Calculated properties

GFN1-xTB (tight binding) run on SC16 GaAs in Pa-3, +2.25% biaxial strain in the (111) plane finished: lowest ω_opt(Γ) (< 0 if imaginary) = 51.59 cm-1
MACE-MPA-0 (machine-learned potential) run on orthorhombic TaW2Mo in #44 finished: lowest ω_opt(Γ) (< 0 if imaginary) = 142.9 cm-1
HSE06 run on rock-salt YN, -3% [001] uniaxial strain finished: lowest ω_opt(Γ) (< 0 if imaginary) = 147.1 cm-1
HSE06 run on monoclinic ordered MgSnP1.5As0.5 in #5 finished: lowest ω_opt(Γ) (< 0 if imaginary) = 84.29 cm-1
PET-MAD-S 1.6 (machine-learned potential) run on tetragonal HfMoSn in #139 finished: lowest ω_opt(Γ) (< 0 if imaginary) = -120.0 cm-1
PET-OMAD-S+D3(BJ) (machine-learned potential) run on orthorhombic Na3AsS4 in #31, at the lattice parameters of Ag3AsS4 finished: lowest ω_opt(Γ) (< 0 if imaginary) = 10.15 cm-1
PBEsol run on monoclinic Rb4IrO4 in #12 finished: lowest ω_opt(Γ) (< 0 if imaginary) = 73.56 cm-1
r²SCAN run on Ni2CuGa in P4/mmm, on the lattice of Pt2CuGa finished: lowest ω_opt(Γ) (< 0 if imaginary) = 92.24 cm-1
r²SCAN run on Zr2ZnAl3 in R-3m finished: lowest ω_opt(Γ) (< 0 if imaginary) = 130.4 cm-1
PBEsol run on monoclinic Pt3GeSi2 in #8 (remark: doubtful: it relaxed to a cell whose proportions differ from the given one's by over 8%) finished: lowest ω_opt(Γ) (< 0 if imaginary) = 65.73 cm-1
HSE06 run on tetragonal Hf2N in #141 finished: lowest ω_opt(Γ) (< 0 if imaginary) = 119.9 cm-1
r²SCAN run on orthorhombic ordered BaSe0.25Te0.75 in #65 finished: lowest ω_opt(Γ) (< 0 if imaginary) = 44.74 cm-1, direction-averaged lattice contribution to the thermal conductivity at 300 K = 4.096 W/(m K), κ_l,avg (300 K, no isotope scattering) = 4.157 W/(m K)
PBEsol run on PbSn in R-3m finished: lowest ω_opt(Γ) (< 0 if imaginary) = 18.80 cm-1
PBEsol run on cubic TaAlW2 in #225 finished: lowest ω_opt(Γ) (< 0 if imaginary) = 112.7 cm-1
MACE-MPA-0 (machine-learned potential) run on W2CSi in Pmn21 finished: lowest ω_opt(Γ) (< 0 if imaginary) = 70.31 cm-1
vdW-DF2 run on HfMo2O8 in P-3m1 finished: lowest ω_opt(Γ) (< 0 if imaginary) = 44.98 cm-1
r²SCAN run on monoclinic Li2GeSeTe in #11 finished: lowest ω_opt(Γ) (< 0 if imaginary) = 41.43 cm-1
PBEsol run on orthorhombic RbHS in #63, under 1.5 GPa pressure finished: lowest ω_opt(Γ) (< 0 if imaginary) = 54.29 cm-1, average high-frequency dielectric constant = 3.197, directionally averaged long-wavelength refractive index = 1.788
r²SCAN run on rhombohedral Sc6YGaO12 in #148 finished: lowest ω_opt(Γ) (< 0 if imaginary) = 122.7 cm-1
optB88-vdW run on monoclinic ScInTe3 in #11 finished: lowest ω_opt(Γ) (< 0 if imaginary) = 17.30 cm-1
PBEsol run on monoclinic NaAgO2 in #12 finished: lowest ω_opt(Γ) (< 0 if imaginary) = 134.5 cm-1, direction-averaged lattice contribution to the thermal conductivity at 300 K = 14.60 W/(m K), κ_l,avg (300 K, no isotope scattering) = 14.68 W/(m K)
r²SCAN run on rhombohedral CaSb2SnO6 in #146, under +1.5% shear between [1-100] and [0001] finished: lowest ω_opt(Γ) (< 0 if imaginary) = 35.83 cm-1, average high-frequency dielectric constant = 3.765, directionally averaged long-wavelength refractive index = 1.940
r²SCAN run on Cu3P in Pm-3m finished: lowest ω_opt(Γ) (< 0 if imaginary) = -107.7 cm-1
PBEsol run on cubic ZrAuIn in #216 finished: lowest ω_opt(Γ) (< 0 if imaginary) = 155.8 cm-1, direction-averaged lattice contribution to the thermal conductivity at 300 K = 13.35 W/(m K), κ_l,avg (300 K, no isotope scattering) = 13.46 W/(m K)